{"compound": "V3Cr3Ge2", "space_group": "R32", "method": "PBEsol+DMFT", "largest local d moment surviving at long times in the paramagnet [Bohr magnetons]": 0.171, "maximum equal-time d-shell moment [Bohr magnetons]": 1.972, "quasiparticle mass renormalisation": 1.265}
{"compound": "IrCo6Ti5", "space_group": "Cmmm", "method": "PBEsol+DMFT", "largest local d moment surviving at long times in the paramagnet [Bohr magnetons]": 0.286, "maximum equal-time d-shell moment [Bohr magnetons]": 1.611, "quasiparticle mass renormalisation": 1.429}